Simulation summary

| Formula | Space group | System | Method | Result |
|---|---|---|---|---|
| Mg₄PdAl | - | slab cut parallel to the (100) plane, about 10 Å thick, with In for the outermost Mg | MS-B86bl | vacuum work function 3.9 eV |
| CaGe₃S₄ | Pm, No. 6 | - | HSE12s | calculated largest gap near E_F 1.015 eV; calculated E_gap (HOMO-LUMO) 1.015 eV |